ZrCoRhAl in F-43m was studied in r2SCAN, where its nearest-neighbour bond length d(Co–Al) equals 2.69 angstrom, its nearest-neighbour bond length d(Zr–Co) equals 2.69 angstrom and its nearest-neighbour bond length d(Zr–Rh) equals 2.69 angstrom.
YbB2C in P42/mbc was studied in r2SCAN, where its nearest-neighbour bond length d(B–C) equals 1.57 angstrom and its nearest-neighbour bond length d(Yb–C) equals 2.57 angstrom.
LaCoSb2 in I4/mmm was studied in r2SCAN, where its nearest-neighbour bond length d(Co–Sb) equals 2.56 angstrom, its NN Sb–Sb separation equals 3.14 angstrom and its nearest-neighbour bond length d(La–Co) equals 3.29 angstrom.
YRhIrIn in F-43m was studied in r2SCAN, where its nearest-neighbour bond length d(Rh–In) equals 2.86 angstrom, its nearest-neighbour bond length d(Y–Ir) equals 2.86 angstrom and its nearest-neighbour bond length d(Y–Rh) equals 2.86 angstrom.